Calculated properties

* Rb2OsCl4Br2 (I4/mmm): PBEsol volume per atom 27.8 A^3/atom
* half-Heusler NiZrGe (F-43m, #216): MACE-MPA-0 (machine-learned potential) volume per atom 17.1 A^3/atom
* Al4Pt3Co (Im-3m, #229): EAM (force field) volume per atom 14.5 A^3/atom
* AlPtW5Ti (Pmm2, #25): r2SCAN+SOC volume per atom 15.6 A^3/atom